Computed values

InCr3VTe8 (R3m, rhombohedral), neutral Te vacancy (Vac_Te) (next to 3 Cr and 1 In), supercell of 26 atoms / r2SCAN meta-GGA / mean outward NN displacement Δr around the defect -0.206 angstrom / displacement d_max of the most displaced host atom 0.964 angstrom
Zn2SSe (Cm), neutral Se vacancy (site 1 of 3), 36-atom cell / HSE06 hybrid DFT / mean outward NN displacement Δr around the defect -0.201 angstrom / displacement d_max of the most displaced host atom 0.654 angstrom